When Na substituting for V in VIr3 (space group Pm-3m) (1 in 8) is calculated with SCAN+rVV10, the density of states within about 0.4 eV of the Fermi level is 0.608 states/eV per atom.